Calculated properties

| crystal | symmetry | theory | r2SCAN high-frequency relative permittivity |
|---|---|---|---|
| trigonal aurous chloride (AuCl) | P3₂21 | DFT (r2SCAN) | 3.94 |
| rhombohedral ordered Cs₁₄Hg₀.₅Zn₃.₅P₇ | R3̄ | DFT (r2SCAN) | 4.89 |
| TiSn3O8 | Cmmm | DFT (r2SCAN) | 4.66 |
| tetragonal Br1 F24 In4 K1 P4 | I4 | DFT (r2SCAN) | 2.54 |
| orthorhombic Al1 Ga1 Se3 | Pnma | DFT (r2SCAN) | 6.28 |
| monoclinic B2 Be2 O5 | C2 | DFT (r2SCAN) | 2.94 |
| Tl2GeS4 | C2/m | DFT (r2SCAN) | 6.37 |
| rhombohedral BIT (Bi₄Ti₃O₁₂) | R3̄ | DFT (r2SCAN) | 7.66 |
| cubic Cd1 O4 Sc2 | Fd3̄m | DFT (r2SCAN) | 4.20 |
| monoclinic Ga1 La2 N3 | C2/c | DFT (r2SCAN) | 7.66 |
| delafossite copper indium oxide | R3̄m | DFT (r2SCAN) | 4.99 |
| tetragonal Ga2 Ge1 Mg1 N4 | I4̄2m | DFT (r2SCAN) | 5.13 |